Simulation summary

crystal; space group; theory; E_f [eV atom⁻¹]
Al3TaO7; P-1; r2SCAN; -3.2
BiAsS3; P21/c; r2SCAN+D4; -0.3
Zr3Ta2AlC; Fd-3m; PBEsol; -0.3
Ba3KSbTe2; Cc; r2SCAN+rVV10; -1.6
Zn2PbAg3O6; C2/m; r2SCAN; -0.8
Ti3Sc3La5O18; P-1; r2SCAN; -3.7
Ta5Lu17Pb2O42; C2; HSEsol; -3.3
Sr3(BO3)P; P63/mmc; r2SCAN; -2.6
PrOI; P4/nmm; r2SCAN; -2.9
Cd31CmAsTe24S7; Cm; r2SCAN+rVV10; -0.6
Zn2InAlAs2S2; P21; r2SCAN; -0.7
Rh2Pt4Pd9Cs2Te30; P-31m; r2SCAN+rVV10; -0.4
NaAlSiTeSe2S; P1; r2SCAN+rVV10; -0.9
tetradymite (Bi2Te2S); R-3m; rev-vdW-DF2; -0.3
InAcLi2Se4; I-42m; r2SCAN; -1.5
rhodium phosphate (RhPO4); C2/m; r2SCAN; -1.6
Nb3Se8Br4; C2/m; r2SCAN+rVV10; -0.8
lutetium oxyhydroxide (LuO(OH)); Pmn21; r2SCAN; -2.8
AlSi4C4N; P3m1; r2SCAN; -0.5
Ga2CuTh2Si3; P3m1; r2SCAN; -0.5
Ta3MnS6; P6322; r2SCAN+rVV10; -1.3
Sc15AcTe16; P-3m1; r2SCAN+rVV10; -1.3
SrZr3N4; R-3m; r2SCAN; -1.8
In2C3N6; C2; r2SCAN; 0.0
TiRaN2; I-42d; r2SCAN+rVV10; -1.4
AlTaO4; P42/n; r2SCAN; -3.0
TlPt3; P63/mmc; r2SCAN; 0.0
SnNb6Se; Pmma; r2SCAN; -0.2
IrBa3O6; P21/c; r2SCAN+rVV10; -2.3
MgNd2GeO6; P21/c; HSE06; -2.9
CdAc3P3Te; R3m; r2SCANh; -1.5
Ga4CuCo3; Im-3m; r2SCAN+rVV10; -0.2